Relaxed structures from a DFT study of an ordered monolayer of the phosphonic acid C10H6F17O3P (R-PO(OH)2 → RPO3H* + ½ H2, R = 1H,1H,2H,2H-perfluorodecyl) on bare Ti(0001)

They can include metastable forms, forms that only their symmetry keeps from distorting, and reference structures, such as a clean host or a free molecule. Many lattices were held, and may come from another functional. Learned potentials proposed many of the starting structures, and made any amorphous part.

A slab (10 C, 17 F, 5 H, 3 O, 1 P and 16 Ti atoms), relaxed in rev-vdW-DF2 with the first 8 atoms held:
52
Lattice="5.8552 0 0 -2.9276 5.0707 0 0 0 42" pbc="T T F"
Ti 0 1.69 1
Ti 2.928 1.69 1
Ti -1.464 4.226 1
Ti 1.464 4.226 1
Ti 1.464 0.845 3.313
Ti 4.391 0.845 3.313
Ti 0 3.381 3.313
Ti 2.928 3.381 3.313
Ti 0.049 1.679 5.633
Ti 2.896 1.681 5.634
Ti 1.455 4.234 5.688
Ti -1.492 4.272 5.795
Ti 4.407 0.912 7.755
Ti -0.024 3.316 7.867
Ti 2.891 3.315 7.905
Ti 1.486 0.93 7.973
O 0.138 4.947 9.268
O 2.629 4.812 9.423
H 4.372 2.033 10.181
P 1.341 5.013 10.291
H 0.86 2.847 10.88
O 4.307 1.347 10.998
C 1.004 3.75 11.508
H 0.016 4.03 11.915
H 3.004 3.231 12.257
F 1.555 1.117 12.589
C 1.998 3.468 12.638
H 2.071 4.318 13.335
C 1.478 2.249 13.393
F 0.146 2.421 13.695
F 3.547 1.731 14.42
C 2.23 1.944 14.723
F -0.977 4.657 14.779
C 1.702 0.704 15.532
F 2.137 3.064 15.507
F 0.355 0.827 15.7
F 3.707 0.407 16.789
C 2.356 0.507 16.949
F -0.776 3.199 16.979
F 2.075 1.609 17.704
C -1.083 4.305 17.722
F -2.438 4.395 17.847
F 0.886 3.997 19.041
F -0.735 1.736 19.208
C -0.469 4.117 19.158
F 2.174 0.152 19.908
C -1.007 2.863 19.93
F 3.498 2.978 20.085
F 0.935 2.485 21.307
C -0.403 2.65 21.359
F 4.898 1.531 21.881
F -0.688 3.694 22.166

A slab (10 C, 17 F, 5 H, 3 O, 1 P and 16 Ti atoms), relaxed in rev-vdW-DF2 with the first 8 atoms held:
52
Lattice="5.8552 0 0 -2.9276 5.0707 0 0 0 42" pbc="T T F"
Ti 0 1.69 1
Ti 2.928 1.69 1
Ti -1.464 4.226 1
Ti 1.464 4.226 1
Ti 1.464 0.845 3.313
Ti 4.391 0.845 3.313
Ti 0 3.381 3.313
Ti 2.928 3.381 3.313
Ti -1.509 4.164 5.641
Ti -0.019 1.721 5.679
Ti 2.972 1.724 5.657
Ti 1.485 4.258 5.724
Ti 1.499 0.814 7.699
Ti -0.021 3.444 7.914
Ti 4.446 0.874 7.999
Ti 2.928 3.33 8.001
O -1.449 2.595 8.984
O 1.373 2.253 9.201
P 0.347 1.275 10.093
O 1.317 0.227 10.912
H -0.004 3.503 10.96
C 0.004 2.513 11.436
H 3.718 2.715 11.644
H 1.774 0.579 11.707
H 0.882 2.467 12.106
C -1.292 2.305 12.22
H 4.366 1.239 12.434
F -0.657 4.286 13.412
C -1.183 3.006 13.563
F 2.518 3.979 13.557
C 3.317 3.157 14.321
F 2.73 1.919 14.367
F -0.298 2.318 14.366
F -1.843 4.964 15.692
C 3.406 3.744 15.775
F 1.234 4.737 15.768
F -1.672 2.905 16.52
C 2.032 3.92 16.519
F 1.448 2.693 16.625
F -0.205 0.706 17.854
F 2.894 0.421 17.986
C 2.157 4.541 17.962
F 2.975 3.739 18.706
C 0.791 4.692 18.726
F 0.219 3.46 18.852
F 4.368 1.5 20.059
C 3.841 0.247 20.159
F 1.606 1.144 20.254
C 2.488 0.38 20.938
F 1.74 4.545 20.922
F -0.991 4.241 21.171
F 2.743 0.976 22.124

A slab (10 C, 17 F, 5 H, 3 O, 1 P and 16 Ti atoms), relaxed in rev-vdW-DF2 with the first 8 atoms held:
52
Lattice="5.8552 0 0 -2.9276 5.0707 0 0 0 42" pbc="T T F"
Ti 0 1.69 1
Ti 2.928 1.69 1
Ti -1.464 4.226 1
Ti 1.464 4.226 1
Ti 1.464 0.845 3.313
Ti 4.391 0.845 3.313
Ti 0 3.381 3.313
Ti 2.928 3.381 3.313
Ti -1.438 4.242 5.646
Ti 0 1.629 5.704
Ti 2.911 1.628 5.681
Ti 1.437 4.22 5.669
Ti -0.03 3.398 7.849
Ti 2.927 3.354 7.791
Ti 1.472 0.827 7.989
Ti 4.362 0.844 7.974
O -0.007 4.974 8.992
O 2.931 5.036 9.199
P 2.686 3.743 10.237
H 0.677 4.485 10.472
O 1.409 4.218 11.113
H -1.016 3.32 11.25
H -1.516 5.023 11.346
C -1.853 3.984 11.51
F 4.505 1.609 12.901
C 3.632 3.837 12.986
F 2.306 1.833 13.084
H 2.691 4.354 13.224
C 3.518 2.401 13.458
H -1.427 4.313 13.58
F 0.82 4.992 14.924
C 3.668 2.307 15.009
F -0.871 2.571 15.286
F 2.905 3.293 15.571
F 1.908 0.873 15.713
C 3.271 0.953 15.687
F 5.194 0.642 17.053
C 3.845 0.807 17.15
F 0.588 3.531 17.281
F 3.582 1.968 17.824
C 0.335 4.678 17.977
F -1.013 4.844 18.096
F 2.292 4.393 19.329
C 0.936 4.517 19.421
F 0.743 2.134 19.536
F 3.568 0.569 20.142
C 0.396 3.273 20.207
F -0.963 3.342 20.292
F 2.286 3.037 21.686
C 0.939 3.126 21.669
F 0.425 1.99 22.195
F 0.556 4.169 22.436

A slab (10 C, 17 F, 5 H, 3 O, 1 P and 20 Ti atoms), relaxed in rev-vdW-DF2 with the first 10 atoms held:
56
Lattice="-7.319 2.5354 0 0 -5.0707 0 0 0 42" pbc="T T F"
Ti -2.928 -3.38 1
Ti 0 -3.381 1
Ti -4.391 -0.845 1
Ti -1.464 -0.845 1
Ti -5.855 1.69 1
Ti -1.464 -4.226 3.313
Ti -5.855 -1.69 3.313
Ti -2.928 -1.69 3.313
Ti 0 -1.69 3.313
Ti -4.391 0.845 3.313
Ti -4.49 -0.784 5.627
Ti -2.93 -3.553 5.693
Ti -0.081 -3.316 5.702
Ti -1.334 -0.772 5.732
Ti -5.761 1.696 5.661
Ti -2.957 -1.677 7.652
Ti -5.86 -1.737 7.819
Ti -4.389 0.816 7.944
Ti -7.185 0.895 7.913
Ti -1.392 -4.108 7.966
O -1.469 -2.235 9.3
O -2.762 -0.09 9.284
P -2.226 -1.222 10.234
H -4.064 -2.297 10.32
H -0.676 -4.723 10.963
O -3.391 -1.942 11.009
H -6.801 0.693 11.326
C -1.184 -0.482 11.488
C -0.133 -1.411 12.109
H -1.867 -0.064 12.249
F -6.034 -2.052 12.379
H -0.592 -2.232 12.684
F -4.638 0.672 12.714
C -6.596 1.951 13.056
C -5.433 1.154 13.723
F -3.86 -2.155 14.019
F -0.073 -0.052 14.051
F -5.984 0.095 14.392
F -2.808 0.313 14.633
C -4.537 -3.108 14.727
F -1.591 -2.54 15.404
C -3.49 1.101 15.52
F -5.346 -2.499 15.64
C -2.433 -3.116 16.315
F -4.167 0.307 16.393
F -1.021 0.07 16.688
F -3.088 -2.137 17.002
F -6.899 -0.102 17.086
C -1.577 -3.94 17.345
C -0.427 -3.129 18.034
F -2.404 0.67 18.327
F -6.222 -2.417 18.424
F -0.983 -2.089 18.724
C -6.867 -1.405 19.046
F -5.945 -0.564 19.567
F -0.294 -4.443 20.051

A slab (10 C, 17 F, 5 H, 3 O, 1 P and 20 Ti atoms), relaxed in rev-vdW-DF2 with the first 10 atoms held:
56
Lattice="-7.319 2.5354 0 0 -5.0707 0 0 0 42" pbc="T T F"
Ti -2.928 -3.38 1
Ti 0 -3.381 1
Ti -4.391 -0.845 1
Ti -1.464 -0.845 1
Ti -5.855 1.69 1
Ti -1.464 -4.226 3.313
Ti -5.855 -1.69 3.313
Ti -2.928 -1.69 3.313
Ti 0 -1.69 3.313
Ti -4.391 0.845 3.313
Ti -4.292 -0.786 5.628
Ti -3.021 -3.375 5.661
Ti -0.124 -3.316 5.731
Ti -1.386 -0.788 5.7
Ti -5.849 1.517 5.695
Ti -5.822 -1.683 7.657
Ti -2.923 -1.738 7.819
Ti -1.595 -4.177 7.91
Ti -4.392 0.812 7.948
Ti -0.068 -1.577 7.961
O -0.009 -4.767 9.309
O -6.018 -0.096 9.279
P -6.566 -1.218 10.236
H -4.734 -2.299 10.317
H -0.72 -2.12 10.97
O -5.406 -1.946 11.01
H -2.001 -4.297 11.312
C -0.263 -2.981 11.492
C -1.369 -3.85 12.103
F -2.769 -1.942 12.165
H -6.883 -0.067 12.26
H -0.964 -4.655 12.733
F -4.257 0.879 12.719
C -2.245 -2.947 12.954
C -3.416 -3.682 13.679
F -1.484 -2.326 13.931
F -4.547 -1.64 14.005
F -6.612 2.109 14.316
F -2.867 0.361 14.392
C -4.25 -2.792 14.657
F -5.579 0.315 15.077
C -5.623 1.67 15.157
F -3.466 -2.513 15.742
F -0.957 0.114 16.339
F -0.486 -2.047 16.579
C -5.995 2.051 16.636
F -5.775 -1.687 16.824
C -0.174 -0.786 17.002
F -5.177 1.341 17.464
F -2.823 -0.043 18.24
F -2.398 -2.177 18.548
C -0.512 -0.689 18.527
C -2.021 -0.921 18.878
F -0.166 -4.516 18.973
F -7.117 0.911 19.215
F -2.175 -0.758 20.21

A slab (10 C, 17 F, 5 H, 3 O, 1 P and 20 Ti atoms), relaxed in rev-vdW-DF2 with the first 10 atoms held:
56
Lattice="-7.319 2.5354 0 0 -5.0707 0 0 0 42" pbc="T T F"
Ti -2.928 -3.38 1
Ti 0 -3.381 1
Ti -4.391 -0.845 1
Ti -1.464 -0.845 1
Ti -5.855 1.69 1
Ti -1.464 -4.226 3.313
Ti -5.855 -1.69 3.313
Ti -2.928 -1.69 3.313
Ti 0 -1.69 3.313
Ti -4.391 0.845 3.313
Ti -2.935 -3.474 5.647
Ti -0.013 -3.418 5.678
Ti -4.504 -0.759 5.662
Ti -1.432 -0.827 5.736
Ti -5.739 1.758 5.675
Ti -3.02 -1.704 7.764
Ti -7.178 0.849 7.836
Ti -1.461 -4.085 7.887
Ti -5.847 -1.71 7.912
Ti -4.367 0.807 7.936
H -5.835 -0.028 8.978
O -1.487 -2.289 9.337
O -2.744 -0.106 9.331
O -0.213 -0.1 9.401
P -1.49 -0.84 9.917
F -7.006 -0.335 11.477
C -1.548 -0.752 11.719
H -6.765 -2.72 11.837
H -2.038 0.217 11.916
H -2.23 -1.535 12.091
F -4.697 1.066 12.279
C -0.18 -0.757 12.424
C -6.95 0.393 12.649
F -5.056 -1.008 12.981
C -5.46 0.294 13.12
H -0.277 -0.269 13.403
F -0.4 -2.84 13.576
F -3.262 -2.972 14.275
F -2.942 -0.097 14.409
C -5.177 0.72 14.602
C -3.654 0.957 14.915
F -5.848 1.885 14.865
F -5.657 -0.253 15.428
F -0.991 -4.418 16.105
F -1.638 -2.291 16.221
C -3.315 1.09 16.444
C -1.832 -3.54 16.736
F -4.159 -3.058 16.99
F -3.536 -0.12 17.033
F -6.422 -1.48 18.041
F -6.976 0.649 18.015
C -1.444 -3.494 18.252
C -7.275 -0.56 18.543
F -1.644 0.351 18.816
F -2.243 -2.579 18.874
F -7.108 -0.503 19.881

A slab (10 C, 17 F, 5 H, 3 O, 1 P and 20 Ti atoms), relaxed in rev-vdW-DF2 with the first 10 atoms held:
56
Lattice="-7.319 2.5354 0 0 -5.0707 0 0 0 42" pbc="T T F"
Ti -2.928 -3.38 1
Ti 0 -3.381 1
Ti -4.391 -0.845 1
Ti -1.464 -0.845 1
Ti -5.855 1.69 1
Ti -1.464 -4.226 3.313
Ti -5.855 -1.69 3.313
Ti -2.928 -1.69 3.313
Ti 0 -1.69 3.313
Ti -4.391 0.845 3.313
Ti -3.041 -3.276 5.651
Ti -1.436 -1.001 5.706
Ti -7.214 -0.831 5.659
Ti -4.263 -0.794 5.698
Ti -5.934 1.671 5.69
Ti -1.512 -4.187 7.686
Ti -4.423 0.914 7.85
Ti -5.694 -1.738 7.859
Ti -2.85 -1.655 8.011
Ti -7.263 0.621 8.007
O -7.3 -1.216 9.274
O -1.275 -0.811 9.403
P -0.483 -4.852 10.269
H -5.922 1.75 10.338
H -1.941 -3.185 10.949
O -6.618 2.069 11.038
H -3.268 -0.239 11.334
C -1.498 -4.038 11.498
C -2.618 0.189 12.12
F -3.966 -2.939 12.205
H -0.809 -3.642 12.264
H -2.227 -0.631 12.74
F -5.487 -0.115 12.751
C -3.463 1.107 12.985
C -4.648 0.399 13.71
F -2.68 -3.371 13.96
F -5.796 -2.628 13.984
F -0.529 -1.415 14.345
F -4.116 -0.625 14.442
C -5.484 1.311 14.666
F -6.794 -0.657 15.117
C -6.849 0.698 15.184
F -4.698 -3.443 15.739
F -2.176 -0.853 16.368
F -1.705 -3.012 16.619
C -7.214 1.087 16.663
F -6.993 2.42 16.848
C -1.391 -1.749 17.036
F -6.389 0.381 17.488
F -4.039 -1.009 18.283
F -3.602 -3.139 18.608
C -1.723 -1.64 18.56
C -3.229 -1.878 18.924
F -1.384 -0.389 18.991
F -0.998 -2.562 19.254
F -3.374 -1.703 20.256

A slab (10 C, 17 F, 5 H, 3 O, 1 P and 20 Ti atoms), relaxed in rev-vdW-DF2 with the first 10 atoms held:
56
Lattice="-7.319 2.5354 0 0 -5.0707 0 0 0 42" pbc="T T F"
Ti -2.928 -3.38 1
Ti 0 -3.381 1
Ti -4.391 -0.845 1
Ti -1.464 -0.845 1
Ti -5.855 1.69 1
Ti -1.464 -4.226 3.313
Ti -5.855 -1.69 3.313
Ti -2.928 -1.69 3.313
Ti 0 -1.69 3.313
Ti -4.391 0.845 3.313
Ti -2.827 -3.461 5.627
Ti -5.904 1.789 5.638
Ti -7.317 -0.865 5.74
Ti -4.536 -0.919 5.743
Ti -1.484 -0.796 5.678
Ti -2.919 -1.742 7.718
Ti -4.404 0.962 7.683
Ti -7.252 0.831 7.799
Ti -1.436 -4.266 7.965
Ti -5.928 -1.8 8.261
O -3.193 -0.119 9.152
O -5.19 -1.4 10.132
P -4.005 -0.489 10.459
H -4.982 1.455 10.66
H -2.53 -2.194 10.995
O -4.411 0.845 11.205
H -1.163 -0.022 11.35
C -2.909 -1.338 11.588
F -0.147 -2.273 11.996
C -1.746 -0.514 12.151
H -3.539 -1.747 12.394
H -2.109 0.26 12.843
F -6.261 -2.53 12.89
C -0.802 -1.45 12.894
F -1.516 -2.28 13.739
C -7.053 1.83 13.753
F -5.572 -0.044 13.905
F -4.155 -2.847 14.513
F -0.4 -4.894 14.564
C -6.153 0.928 14.672
C -5.012 1.691 15.437
F -6.962 0.342 15.597
F -3.544 -0.173 15.666
F -5.582 -2.369 16.153
F -2.206 -2.926 16.364
C -4.167 0.79 16.416
C -3.072 -3.511 17.238
F -5.009 0.194 17.305
F -1.619 -0.324 17.513
F -3.69 -2.543 17.979
F -0.203 -3.126 18.203
C -2.242 0.664 18.222
C -1.129 -3.656 19.029
F -3.082 0.102 19.137
F -0.523 -4.555 19.837
F -1.655 -2.673 19.79

A slab (20 Ti atoms), relaxed in rev-vdW-DF2 with the first 10 atoms held:
20
Lattice="-7.319 2.5354 0 0 -5.0707 0 0 0 42" pbc="T T F"
Ti -2.928 -3.38 1
Ti 0 -3.381 1
Ti -4.391 -0.845 1
Ti -1.464 -0.845 1
Ti -5.855 1.69 1
Ti -1.464 -4.226 3.313
Ti -5.855 -1.69 3.313
Ti -2.928 -1.69 3.313
Ti 0 -1.69 3.313
Ti -4.391 0.845 3.313
Ti -2.922 -3.391 5.694
Ti -0.019 -3.366 5.694
Ti -4.399 -0.812 5.687
Ti -1.435 -0.811 5.691
Ti -5.824 1.697 5.692
Ti -5.859 -1.684 7.829
Ti -2.923 -1.681 7.802
Ti -7.305 0.855 7.836
Ti -1.463 -4.214 7.863
Ti -4.384 0.853 7.862

A slab (10 C, 17 F, 5 H, 3 O, 1 P and 24 Ti atoms), relaxed in rev-vdW-DF2 with the first 12 atoms held:
60
Lattice="-1.4638 7.6061 0 -5.8552 0 0 0 0 42" pbc="T T F"
Ti -5.855 1.69 1
Ti -2.928 1.69 1
Ti -4.391 4.226 1
Ti -1.464 4.226 1
Ti -5.855 6.761 1
Ti -2.928 6.761 1
Ti -4.391 0.845 3.313
Ti -1.464 0.845 3.313
Ti -5.855 3.381 3.313
Ti -2.928 3.381 3.313
Ti -4.391 5.916 3.313
Ti -1.464 5.916 3.313
Ti -2.878 1.757 5.623
Ti -5.92 1.725 5.686
Ti -4.384 4.114 5.723
Ti -1.576 4.302 5.707
Ti -5.934 6.652 5.662
Ti -2.911 6.809 5.724
Ti -4.35 0.824 7.674
Ti -4.412 5.903 7.785
Ti -1.549 0.862 7.867
Ti -5.964 3.451 7.877
Ti -2.919 3.34 7.969
Ti -1.485 5.918 7.992
O -5.848 0.216 9.254
O -4.684 2.425 9.291
P -5.197 1.271 10.224
H -3.372 0.208 10.334
H -1.5 1.803 10.845
O -4.009 0.618 11.029
H -5.849 3.922 11.289
C -0.558 1.804 11.426
F -2.544 3.965 11.594
C -6.184 3.189 12.045
H -0.624 1.013 12.191
C -1.65 3.687 12.613
F -3.308 6.295 12.724
F -6.567 5.865 12.838
H -5.434 3.152 12.851
F -2.24 2.708 13.388
C -1.503 4.962 13.501
C -2.854 5.68 13.86
F -3.765 4.736 14.243
F -3.295 0.254 14.272
F -0.45 0.142 14.521
F -6.711 4.581 14.644
C -2.753 6.77 14.99
C -4.134 7.408 15.397
F -4.387 2.279 15.559
F -1.687 1.915 15.996
F -4.896 6.424 15.961
F -2.212 6.225 16.113
C -2.575 0.98 16.439
C -3.94 1.702 16.713
F -4.857 0.783 17.136
F -2.992 3.786 17.455
F -2.119 0.468 17.621
C -3.888 2.834 17.793
F -5.115 3.402 17.865
F -3.569 2.338 19.006

A slab (10 C, 17 F, 5 H, 3 O, 1 P and 24 Ti atoms), relaxed in rev-vdW-DF2 with the first 12 atoms held:
60
Lattice="-1.4638 7.6061 0 -5.8552 0 0 0 0 42" pbc="T T F"
Ti -5.855 1.69 1
Ti -2.928 1.69 1
Ti -4.391 4.226 1
Ti -1.464 4.226 1
Ti -5.855 6.761 1
Ti -2.928 6.761 1
Ti -4.391 0.845 3.313
Ti -1.464 0.845 3.313
Ti -5.855 3.381 3.313
Ti -2.928 3.381 3.313
Ti -4.391 5.916 3.313
Ti -1.464 5.916 3.313
Ti -1.536 4.234 5.563
Ti -5.846 1.587 5.704
Ti -2.893 1.759 5.708
Ti -4.357 4.305 5.696
Ti -5.823 6.7 5.661
Ti -3.077 6.837 5.789
Ti -5.96 3.413 7.729
Ti -1.473 5.899 7.704
Ti -4.294 0.737 7.872
Ti -2.898 3.436 7.869
Ti -1.481 0.954 8.034
Ti -4.474 5.854 8.073
O -5.607 1.776 9.295
O -4.441 3.968 9.354
P -4.924 2.793 10.274
H -3.134 1.681 10.361
H -1.204 3.462 10.732
O -3.751 2.131 11.077
C -6.182 3.363 11.407
H -5.492 5.446 11.442
F -2.207 5.582 11.54
H -0.541 2.544 12.111
C -5.926 4.694 12.124
C -1.406 5.237 12.613
F -1.598 0.211 12.734
F -6.291 7.385 12.944
H -5.246 4.57 12.982
F -2.092 4.263 13.313
C -1.271 6.479 13.547
C -2.619 7.215 13.881
F -3.056 1.811 14.272
F -3.54 6.285 14.272
F -6.08 1.695 14.513
F -6.536 6.049 14.704
C -1.055 0.716 14.995
C -2.438 1.355 15.398
F -4.16 3.837 15.581
F -3.204 0.373 15.96
F -1.468 3.476 15.98
F -0.506 0.186 16.122
C -2.341 2.534 16.438
C -3.708 3.247 16.727
F -4.621 2.32 17.139
F -2.773 5.329 17.493
F -1.866 2.028 17.614
C -3.657 4.363 17.825
F -4.889 4.916 17.916
F -3.323 3.851 19.027

A slab (10 C, 17 F, 5 H, 3 O, 1 P and 24 Ti atoms), relaxed in rev-vdW-DF2 with the first 12 atoms held:
60
Lattice="-1.4638 7.6061 0 -5.8552 0 0 0 0 42" pbc="T T F"
Ti -5.855 1.69 1
Ti -2.928 1.69 1
Ti -4.391 4.226 1
Ti -1.464 4.226 1
Ti -5.855 6.761 1
Ti -2.928 6.761 1
Ti -4.391 0.845 3.313
Ti -1.464 0.845 3.313
Ti -5.855 3.381 3.313
Ti -2.928 3.381 3.313
Ti -4.391 5.916 3.313
Ti -1.464 5.916 3.313
Ti -2.993 6.804 5.644
Ti -5.879 1.646 5.72
Ti -4.316 4.23 5.665
Ti -1.564 4.225 5.672
Ti -5.835 6.67 5.662
Ti -2.926 1.793 5.774
Ti -4.376 0.761 7.831
Ti -5.868 3.47 7.75
Ti -1.498 5.982 7.817
Ti -1.484 0.782 7.886
Ti -4.386 5.919 7.862
Ti -2.948 3.437 8.018
O -4.6 2.415 9.271
O -1.232 2.391 9.32
P -5.824 2.234 10.247
H -5.749 0.111 10.314
O -5.774 0.871 11.015
H -6.4 4.359 11.003
H -3.863 4.293 11.09
C -5.865 3.523 11.49
C -4.482 3.996 11.958
F -5.318 6.213 12.15
H -0.622 3.154 12.331
F -2.501 6.035 12.279
H -3.951 3.216 12.529
C -4.658 5.219 12.842
F -2.368 0.529 13.251
C -3.313 5.818 13.361
F -5.44 4.898 13.937
F -5.544 0.173 13.972
C -3.455 7.172 14.148
F -2.716 4.873 14.152
F -1.251 2.372 14.711
C -0.694 0.051 14.888
F -4.439 7.035 15.085
F -4.53 2.364 15.334
C -0.854 1.432 15.623
F -1.817 6.716 15.814
C -5.401 1.968 16.314
F -1.821 1.308 16.578
F -6.488 4.08 16.677
F -3.787 4.568 16.712
F -4.819 0.971 17.036
C -5.666 3.175 17.285
C -4.387 3.946 17.748
F -3.505 3.098 18.325
F -6.276 2.702 18.409
F -4.754 4.879 18.655

A slab (10 C, 17 F, 5 H, 3 O, 1 P and 24 Ti atoms), relaxed in rev-vdW-DF2 with the first 12 atoms held:
60
Lattice="-8.7827 0 0 0 -5.0707 0 0 0 42" pbc="T T F"
Ti -5.855 -3.381 1
Ti -2.928 -3.381 1
Ti 0 -3.381 1
Ti -7.319 -0.845 1
Ti -4.391 -0.845 1
Ti -1.464 -0.845 1
Ti -7.319 -4.226 3.313
Ti -4.391 -4.226 3.313
Ti -1.464 -4.226 3.313
Ti -5.855 -1.69 3.313
Ti -2.928 -1.69 3.313
Ti 0 -1.69 3.313
Ti -7.407 -0.96 5.625
Ti -4.284 -0.736 5.639
Ti -5.758 -3.496 5.727
Ti -3.014 -3.353 5.727
Ti -0.048 -3.33 5.695
Ti -1.41 -0.899 5.685
Ti -7.358 -4.267 7.711
Ti -5.822 -1.566 7.659
Ti -1.535 -4.307 7.812
Ti -2.983 -1.661 7.834
Ti -0.007 -1.678 7.957
Ti -4.379 -4.336 8.275
O -7.07 -2.634 9.121
O -5.094 -3.899 10.157
P -6.286 -2.988 10.45
H -5.332 -1.027 10.642
H -7.741 -4.71 10.992
H -0.393 -2.57 11.075
O -5.902 -1.64 11.185
C -7.428 -3.81 11.557
F -1.324 -4.867 11.858
C -8.653 -2.981 11.96
F -2.748 -2.544 12.204
H -6.857 -4.151 12.436
H -8.37 -2.143 12.616
C -0.855 -3.874 12.698
F -3.641 -4.891 13.294
C -2.083 -3.095 13.266
F -0.218 -4.512 13.747
F -4.968 -2.499 13.728
F -1.594 -2.083 14.049
C -3.104 -3.936 14.114
C -4.283 -3.106 14.743
F -5.837 -4.922 14.773
F -2.436 -4.545 15.135
F -7.215 -2.583 15.14
C -5.309 -3.953 15.585
F -3.752 -2.151 15.56
C -6.508 -3.123 16.18
F -8.025 -4.968 16.326
F -4.643 -4.544 16.615
F -0.651 -2.554 16.679
F -6.007 -2.114 16.949
C -7.501 -3.95 17.068
C -8.705 -3.137 17.654
F -6.826 -4.474 18.131
F -0.718 -3.998 18.33
F -8.273 -2.185 18.509

A slab (24 Ti atoms), relaxed in rev-vdW-DF2 with the first 12 atoms held:
24
Lattice="-1.4638 7.6061 0 -5.8552 0 0 0 0 42" pbc="T T F"
Ti -5.855 1.69 1
Ti -2.928 1.69 1
Ti -4.391 4.226 1
Ti -1.464 4.226 1
Ti -5.855 6.761 1
Ti -2.928 6.761 1
Ti -4.391 0.845 3.313
Ti -1.464 0.845 3.313
Ti -5.855 3.381 3.313
Ti -2.928 3.381 3.313
Ti -4.391 5.916 3.313
Ti -1.464 5.916 3.313
Ti -5.872 1.697 5.692
Ti -2.94 1.719 5.695
Ti -4.399 4.245 5.695
Ti -1.489 4.241 5.693
Ti -5.866 6.769 5.695
Ti -2.95 6.789 5.694
Ti -4.403 0.848 7.832
Ti -1.48 0.859 7.844
Ti -5.869 3.383 7.826
Ti -4.402 5.92 7.845
Ti -1.484 5.923 7.833
Ti -2.949 3.389 7.853
